MnNiCu2 [I4/mmm] / MACE-MPA-0 (machine-learned potential) / elastic constant C44: 96.62 GPa / Poisson's ratio (Hill average): 0.320 / longitudinal speed of sound in a polycrystal: 5.312 km/s / transverse speed of sound in a polycrystal: 2.731 km/s / elastic Debye temperature: 395.0 K